Task: estimate the r2SCAN+rVV10 result for the etch step (*Si)2(*SiH)GeH + F2(g) → (*Si)2GeHF + *SiHF (F2 breaking the Ge-Si dimer bond) on Si₀.₅Ge₀.₅(100)-(2×1), with one H on each dimer atom (initial bond lengths at one Ge site: Ge–H 1.54 Å, Ge–Si 2.40, 2.41, 2.44 Å, cell area 1.22 nm²) (remark: one random arrangement of the alloy).
Answer: zero-point correction to the reaction energy (from the separated reactants to the product) 0.08 eV

Q: What does r2SCAN on r2SCAN+rVV10 geometries give for a C atom (bonded to 3 H and Al, and to Rh of the surface; one of 2 alike) of intact adsorbed AlHMe2 on clean Rh(111) (adsorption density 1.01 nm⁻²) (remark: at best metastable, as a reacted form is lower)?
A: The Bader charge of C (ground state) is -0.40 e, the Bader charge of C (with the core hole, counting its charge) is -1.23 e and the adsorbate's gain of Bader electrons with the core hole (which overstates the charge transfer) is 0.67.

Q: What does r2SCAN+rVV10 give for the reaction [C4H9O3P]H* + MoCl5 → [C4H9O3P]MoCl4* + HCl at a full inhibitor layer of butylphosphonic acid (bound by BuPO3H2 + OH* → PC4H10O3* + H2O; 3.4 per nm²) on amorphous SiO₂ with 4.1 OH/nm² (simulation cell cross-section 1.45 nm²) (remark: not checked against measurements; a chelated product may be lower; one patch of a glass that a learned potential made; the slab has a lower form)?
A: The reaction energy (from the separated reactants to the adsorbed products) is -0.64 eV and the reaction energy (from the separated reactants to the separated products) is 0.03 eV.

Task: estimate the r²SCAN result for H at the coincidence interface of Ru(0001) with N-terminated TiN(111) (one solute atom per 1.01 nm², matched at 16:13 surface cells, rotated by 13.9°, TiN strained by 0.3% and 0.3%) (remark: this method missed its lab check; an idealized interface, with no sites tried inside the TiN).
Answer: Rice-Wang change in the work of separation per solute atom (negative if embrittling) (solute on the Ru fracture surface) -1.05 eV and change in the work of separation per area (solute on the Ru fracture surface) -0.17 J/m²

Q: What does DD-RSH-CAM give for a tungsten atom occupying an indium lattice site in zinc-blende InP?
A: The zero phonon line (hole capture at charge 0) is 1.23 eV, the relaxation energy (hole capture at charge 0) is 0.12 eV, the emission peak if radiative (hole capture at charge 0) is 1.11 eV and the emission width at 300 K (hole capture at charge 0) is 0.19 eV.

Task: estimate the r2SCAN with a full core hole result for the O atom (of those within 4 Å) whose 1s level changes most at an O vacancy (charge +2) in amorphous oxide with a metal composition of In:Ga:Zn = 10:1:1 (remark: such values missed their lab check; a learned potential made the glass; some sites aren't minima in HSE06; some sites include a lasting rearrangement of the glass).
Answer: onset of the O K-edge absorption (where the cross-section reaches 0.25 Mb, with 1 eV broadening, calibrated to ZnO's measured peak, mean over 16 sites) 531.33 eV, onset of the O K-edge absorption (where the cross-section reaches 0.25 Mb, with 1 eV broadening, calibrated to ZnO's measured peak, lowest of 16 sites) 530.56 eV, onset of the O K-edge absorption (where the cross-section reaches 0.25 Mb, with 1 eV broadening, calibrated to ZnO's measured peak, highest of 16 sites) 532.14 eV, scatter (1σ) of the onset of the O K-edge absorption (over 16 sites) 0.43 eV, onset of the O K-edge absorption (where the cross-section reaches 0.25 Mb, with 1 eV broadening, calibrated to ZnO's measured peak, mean over the 3 sites where it's bonded to 3 In and 1 Zn) 531.32 eV and onset of the O K-edge absorption (where the cross-section reaches 0.25 Mb, with 1 eV broadening, calibrated to ZnO's measured peak, mean over the 6 sites where it's bonded to 4 In) 531.31 eV

Task: estimate the HSE06 on r2SCAN geometries result for an O atom (bonded to 2 Ga and 1 Zn; 2.60 Å from the defect) at interstitial H (charge -1; as H on metal; nearest metals Ga at 1.6 Å, Zn at 1.8 Å, Ga at 3.0 Å, Zn at 3.2 Å and Ga at 3.3 Å) in amorphous InGaZnO4 of low density (5.24 g/cm³) (remark: such values missed their lab check; a learned potential made the glass; usually not the lowest form at this charge).
Answer: quadrupole coupling C_Q of ¹⁷O -4.19 MHz

Task: estimate the ωB97M(2)//PBE0-D3(BJ) result for the gas-phase reaction SiBr2I2 → SiBrI2 + Br (remark: not checked against measurements).
Answer: reaction enthalpy at 298 K 357.1 kJ/mol